DFT results

Compound  Case  Functional  Remark  Result
subsurface interstitial O under the Rh(110) surface  1.6 O atoms/nm², most stable site 2.15 to 4.3 Å deep  rev-vdW-DF2  this method missed its lab check on pure metals  absorption energy (O taken from gaseous H2O minus H2, negative if exothermic) 3.49 eV; energy relative to O on the surface 3.38 eV
[Ti(H2PO2)(OH)3(H2O)2] in water  distorted octahedral, singlet, ligand bound by 1 O; ligand, in any protonation state: hypophosphite  B3LYP-D4/C-PCM with no outer waters  -  O-H bond length of the most positive H 0.971 Å; zero-point energy 303.0 kJ/mol; coordination number of Ti 6
CoCp(CO)2 adsorbed on Co(0001)  -  optB88-vdW//rev-vdW-DF2  the same calculation in rev-vdW-DF2 missed its lab check on binding energies  harmonic free energy of adsorption at 10 Pa (200 °C) -1.02 eV; harmonic free energy of adsorption at 10 Pa (300 °C) -0.71 eV; harmonic free energy of adsorption at 10 Pa (400 °C) -0.42 eV
W(110) with 0.9 Cl per nm² on its terrace  etch step *WO + *Cl → WOCl(g) (the W is an adatom, and takes Cl from the terrace), 1.13 nm² cell  r2SCAN+rVV10  not checked against measurements  reaction energy (to the adsorbed products, before desorption) 0.86 eV; reaction energy (to the adsorbed product in its lowest form found) -0.57 eV